First-principles data

hydroxylated ($\bar{1}$11) face of monoclinic-phase ZrO$_2$ bearing 4.5 bridging OH groups per square nanometer, surface Zr atom (bonded to 6 O, and to F of the adsorbate; 1.7 Å below the adsorbate-free surface's top heavy atom; one of 3 alike) beside reacted NF3 (split into NO (with O from the slab, with no bond to the surface) and 3 × F (on Zr)), surface coverage 0.75 nm⁻² / r2SCAN+rVV10 (remark: other products may be lower) / smallest bonded Zr–O distance 2.05 angstrom / maximum Zr–O bond length 2.33 angstrom / Zr–F(ads) bond length 2.00 angstrom